Within PBEsol on HSE06 geometries, La on Hf's site next to Mg on Hf's site in HfO2 in Pca21 (charge 0, spin 1/2, about C1 symmetry, nucleus: Hf with 7 O at 2.03 to 2.26 Å, 2.11 Å from the atom with the most spin) (remark: the electron may be partly the host's own; the isotropic part lacks core polarization) is found to have a ¹⁷⁷Hf isotropic hyperfine parameter a_iso of -15.7 MHz and a dipolar ¹⁷⁷Hf hyperfine coupling constant T (A∥ = a_iso + 2T) of -0.53 MHz.